Calculations on MgSc2F8 (magnesium scandium fluoride) (C2/m) with r2SCAN meta-GGA yield a strongest infrared line of 393 cm-1, a strongest infrared line's intensity of 822 km/mol, a total infrared intensity of 4204 km/mol and a highest polar longitudinal frequency of 736 cm-1.
Calculations on Sc2Se3 (scandium selenide) (P-31c) with r2SCAN meta-GGA yield a strongest infrared line of 203 cm-1, a strongest infrared line's intensity of 886 km/mol, a total infrared intensity of 3159 km/mol and a highest polar longitudinal frequency of 314 cm-1.
With r2SCAN and HSE06, we obtain for BaY(PO4)2 (C2/m) a strongest infrared line of 1064 cm-1, a strongest infrared line's intensity of 2544 km/mol, a total infrared intensity of 11521 km/mol and a highest polar longitudinal frequency of 1186 cm-1.
With r2SCAN meta-GGA, we obtain for Ag2BeGeO4 (I-4) a strongest infrared line of 763 cm-1, a strongest infrared line's intensity of 1617 km/mol, a total infrared intensity of 5118 km/mol and a highest polar longitudinal frequency of 849 cm-1.
With r2SCAN meta-GGA, we obtain for inverse spinel Mg2TiO4 (Imma) a strongest infrared line of 387 cm-1, a strongest infrared line's intensity of 1500 km/mol, a total infrared intensity of 6760 km/mol and a highest polar longitudinal frequency of 802 cm-1.
Calculations on CaTi(BO3)2 (R-3) with r2SCAN meta-GGA yield a strongest infrared line of 1207 cm-1, a strongest infrared line's intensity of 7139 km/mol, a total infrared intensity of 13462 km/mol and a highest polar longitudinal frequency of 1398 cm-1.
Calculations on AuV3O9 (C2/c) with r2SCAN meta-GGA yield a strongest infrared line of 722 cm-1, a strongest infrared line's intensity of 4591 km/mol, a total infrared intensity of 18853 km/mol and a highest polar longitudinal frequency of 1060 cm-1.
Calculations on Hf2TiNi4Sb4 (hafnium titanium nickel antimonide) (I-42m) with r2SCAN meta-GGA yield a strongest infrared line of 257 cm-1, a strongest infrared line's intensity of 889 km/mol, a total infrared intensity of 2839 km/mol and a highest polar longitudinal frequency of 272 cm-1.
Calculations on CrOBr (Pmmn) with r2SCAN+U+rVV10 and HSE06 yield a strongest infrared line of 520 cm-1, a strongest infrared line's intensity of 804 km/mol, a total infrared intensity of 1559 km/mol and a highest polar longitudinal frequency of 679 cm-1.
With r2SCAN meta-GGA, we obtain for SrMgO2 (Pnma) a strongest infrared line of 497 cm-1, a strongest infrared line's intensity of 417 km/mol, a total infrared intensity of 2245 km/mol and a highest polar longitudinal frequency of 687 cm-1.
Calculations on BaFe(BO3)2 (P-1) with r2SCAN+U and HSE06 yield a strongest infrared line of 1122 cm-1, a strongest infrared line's intensity of 5652 km/mol, a total infrared intensity of 12804 km/mol and a highest polar longitudinal frequency of 1375 cm-1.
Calculations on ZnGaAlSe4 (zinc gallium aluminum selenide) (I-4) with r2SCAN meta-GGA yield a strongest infrared line of 334 cm-1, a strongest infrared line's intensity of 666 km/mol, a total infrared intensity of 1719 km/mol and a highest polar longitudinal frequency of 395 cm-1.
Calculations on ZnPdF6 (zinc palladium fluoride) (R-3) with r2SCAN meta-GGA yield a strongest infrared line of 575 cm-1, a strongest infrared line's intensity of 999 km/mol, a total infrared intensity of 2052 km/mol and a highest polar longitudinal frequency of 646 cm-1.
Calculations on La3MnFeS7 (lanthanum manganese iron sulfide) (P63) with r2SCAN and HSE06 yield a strongest infrared line of 138 cm-1, a strongest infrared line's intensity of 910 km/mol, a total infrared intensity of 5862 km/mol and a highest polar longitudinal frequency of 394 cm-1.
Calculations on RbSF5 (Pnma) with r2SCAN meta-GGA yield a strongest infrared line of 549 cm-1, a strongest infrared line's intensity of 681 km/mol, a total infrared intensity of 2503 km/mol and a highest polar longitudinal frequency of 785 cm-1.
Calculations on HfSi2O6 (C2/c) with r2SCAN meta-GGA yield a strongest infrared line of 819 cm-1, a strongest infrared line's intensity of 1762 km/mol, a total infrared intensity of 8442 km/mol and a highest polar longitudinal frequency of 1195 cm-1.
Calculations on Sr2Cu3O4Br2 (I4/mmm) with PBEsol+U yield a strongest infrared line of 466 cm-1, a strongest infrared line's intensity of 1982 km/mol, a total infrared intensity of 4811 km/mol and a highest polar longitudinal frequency of 625 cm-1.
With r2SCAN meta-GGA, we obtain for Ba3MgGeN4 (Pnna) a strongest infrared line of 454 cm-1, a strongest infrared line's intensity of 2367 km/mol, a total infrared intensity of 9398 km/mol and a highest polar longitudinal frequency of 633 cm-1.
With r2SCAN+rVV10 and r2SCAN, we obtain for C2H3CuN4 (P21/c) a strongest infrared line of 814 cm-1, a strongest infrared line's intensity of 250 km/mol, a total infrared intensity of 2242 km/mol and a highest polar longitudinal frequency of 3562 cm-1.
Calculations on MgZnTe2 (magnesium zinc telluride) (P-4m2) with r2SCAN+rVV10 and r2SCAN yield a strongest infrared line of 249 cm-1, a strongest infrared line's intensity of 317 km/mol, a total infrared intensity of 814 km/mol and a highest polar longitudinal frequency of 306 cm-1.
Calculations on LaMgCuP2 (lanthanum magnesium copper phosphide) (P3m1) with r2SCAN meta-GGA yield a strongest infrared line of 329 cm-1, a strongest infrared line's intensity of 807 km/mol, a total infrared intensity of 2731 km/mol and a highest polar longitudinal frequency of 403 cm-1.
Calculations on BaMn2Sb2 (barium manganese antimonide) (I4/mmm) with r2SCAN+rVV10 and HSE06 yield a strongest infrared line of 183 cm-1, a strongest infrared line's intensity of 400 km/mol, a total infrared intensity of 767 km/mol and a highest polar longitudinal frequency of 212 cm-1.
With r2SCAN+rVV10 and r2SCAN, we obtain for Sb2Te3 (P-3m1) a strongest infrared line of 73 cm-1, a strongest infrared line's intensity of 3515 km/mol, a total infrared intensity of 3691 km/mol and a highest polar longitudinal frequency of 168 cm-1.
With r2SCAN meta-GGA, we obtain for ZnBeSe2 (P-4m2) a strongest infrared line of 423 cm-1, a strongest infrared line's intensity of 875 km/mol, a total infrared intensity of 1423 km/mol and a highest polar longitudinal frequency of 543 cm-1.